Q: What does ωB97M-V/C-PCM//B3LYP-D4 give for Ge cluster model Ge(GeH3)2F-GeH3 undergoing Ge-Ge oxidation by HO2⁻ in water (3 further explicit waters, etchant at 1 mol/L, multistep oxidation) (remark: this method missed its lab check; ωB97M-V's barriers for Ge and SiGe are far above those from measured etch rates)?
A: The effective activation Gibbs energy at 25 °C (maximum rise above the lowest preceding minimum, reactants included) is 84.5 kJ mol⁻¹ and the log10(k_Eyring/s⁻¹) per bond at 25 °C with 1 mol/L etchant is -2.0.

Q: What does ωB97X-D3(BJ) give for gaseous PtHMe3⁻ (doublet, anion of: hydridotrimethylplatinum)?
A: The zero-point vibrational energy (ZPVE) is 3.069 eV.

Q: What does PBE0-D3(BJ)/SMD//B3LYP-D4 give for the aqueous-phase hydrolysis of the Ge-Si linkage by water in the GeH2(OH)-SiH3 cluster representing SiGe (3 further explicit waters, in pure water, an alternative to the lowest path found, direct path with no adduct) (remark: this method missed its lab check; ωB97M-V's barriers for Ge and SiGe are far above those from measured etch rates)?
A: The effective activation Gibbs energy at 25 °C (maximum rise above the lowest preceding minimum, reactants included) is 166.3 kJ mol⁻¹.

Task: estimate the rev-vdW-DF2 result for the reaction NH* + O* → OH* + N* on Ir(211) (remark: not checked against measurements).
Answer: reaction energy with each species adsorbed separately 0.15 eV

Task: estimate the rev-vdW-DF2//r2SCAN+rVV10 result for the etch step H(g) → H (on the site's neighbour Si), with the surface's Ge-Si parted (the first reaction of H• near the Si-Si back bond of (*GeF)(*Si)2SiF) on (2×1)-reconstructed Si0.5Ge0.5(100) surface with each dimer atom terminated by one fluorine atom (at a site with one Si that starts bonded to Si at 2.35, Ge at 2.40, Ge at 2.40 and Ge at 2.40 Å, 1.22 nm² cell) (remark: not checked against measurements; one random arrangement of the alloy).
Answer: product energy relative to the separated reactants -1.40 eV

Q: What does one-shot HSE06 on r2SCAN+rVV10 orbitals and geometries give for a slab model of the monoclinic ZrO2 (-101) surface (P21/c, free-standing, 8 cation layers) (with 1 NH3 taken up on each face per 35 Å² cell) (remark: not checked against measurements; sensitive to the arrangement of H; the k-mesh can miss a band edge)?
A: The ionisation potential averaged over the two faces is 6.32 eV, the mean electron affinity of the two faces is 1.08 eV and the calculated band gap (counting any surface states) is 5.24 eV.

Task: estimate the r2SCAN+rVV10 result for a top Zn atom (originally bonded to 3 O) carrying 2 CF3COO (the surface has 2 H on its O atoms) on bare wurtzite ZnO(10-10) (1.34 nm² cell) (remark: a state may be metastable).
Answer: Bader atomic charge of Zn 1.37 e, total Bader charge of the ligands -1.53 e, displacement of the Zn atom away from the surface 0.56 Å, length of the shortest bond between Zn and a surface atom 1.98 Å and remaining back-bond count of the Zn atom to the surface 3

Task: estimate the r2SCAN on r2SCAN+rVV10 geometries result for a surface Ni atom (bonded to 6 Al and 4 Ni, and to Zr of the adsorbate; 0.1 Å below the adsorbate-free surface's top heavy atom) beside intact adsorbed Zr(NMe2)4 on bare NiAl (110) substrate (coverage 1.08 per nm²).
Answer: Ni Bader charge (ground state) -2.00 e and Bader charge on core-ionised Ni, counting the hole's positive charge -1.25 e

Task: estimate the DFT-PBEsol result for the Σ11 (110) twist grain boundary in bcc W (remark: the same calculation in r2SCAN missed its lab check).
Answer: grain boundary energy 1.359 J m-2

Q: What does detailed balance with unit sticking on RPBE//rev-vdW-DF2 give for the RhCl3 adsorbate on Rh(211) (remark: the same calculation in rev-vdW-DF2 missed its lab check on binding energies; some starts fell apart, so it may be short-lived)?
A: The log10 k_des(200 °C) in s⁻¹ is -26.3, the log10 k_des(300 °C) in s⁻¹ is -18.6 and the log10 k_des(400 °C) in s⁻¹ is -13.2.

Task: estimate the harmonic transition-state theory on RPBE//rev-vdW-DF2 result for the reaction Ta(CH3)3Cl2* + AlH(CH3)2* → Ta(CH3)3Cl* + AlH(CH3)2Cl* on the Al-terminated Al3Ta(110) surface (remark: an adsorbed state has a lower form, perhaps behind a barrier; DFT didn't follow the whole path).
Answer: log10 of the forward rate constant in site⁻¹ s⁻¹ at 200 °C and unit coverages 1.5, log10 of the forward rate constant in site⁻¹ s⁻¹ at 300 °C and unit coverages 3.4 and log10 of the forward rate constant in site⁻¹ s⁻¹ at 400 °C and unit coverages 4.7

Q: What does RPBE//rev-vdW-DF2 give for the decomposition of adsorbed Mo(NH2)(CO)5 to adsorbed Mo(CO)5 and NH2 over the Mo/N-terminated (001) surface of β-Mo2N (remark: this method puts whole depositions too far uphill)?
A: The reaction energy with each species adsorbed separately is -1.14 eV.